First-principles data

r²SCAN+U predicts that O12 S3 Ti2 (P-1) has a mean Bader charge (Ti) of 2.20 e, a mean Bader charge (S) of 4.16 e and a mean Bader charge (O) of -1.41 e.